First-principles data

glassy Si₀.₀₆Sb₀.₀₅Te₀.₄₉Se₀.₄ / r²SCAN with HSE06's shift (remark: a learned potential made the glass) / RI at 1550 nm 4.079
glassy As₀.₅Sb₀.₁₈Te₀.₃₂ / r²SCAN with HSE06's shift (remark: a learned potential made the glass) / RI at 1550 nm 4.977
glassy Ge₀.₂₆Te₀.₂₂Se₀.₅₂ / r²SCAN with HSE06's shift (remark: a learned potential made the glass) / RI at 1550 nm 2.714
glassy Ge₀.₂₈Te₀.₇₂ / r²SCAN with HSE06's shift (remark: a learned potential made the glass) / RI at 1550 nm 4.668
glassy Ge₀.₁₈Sb₀.₂₆Te₀.₀₉S₀.₄₇ / r²SCAN with HSE06's shift (remark: a learned potential made the glass) / RI at 1550 nm 3.117
glassy Ge₀.₀₇Sb₀.₄₃Se₀.₀₈S₀.₄₂ / r²SCAN with HSE06's shift (remark: a learned potential made the glass) / RI at 1550 nm 3.254
glassy Ge–As–Te (50 at.% Ge, 20 at.% As and 30 at.% Te) / r²SCAN with HSE06's shift (remark: a learned potential made the glass) / RI at 1550 nm 4.896
amorphous Si14Ge8Te42S36 / r²SCAN with HSE06's shift (remark: a learned potential made the glass) / RI at 1550 nm 2.997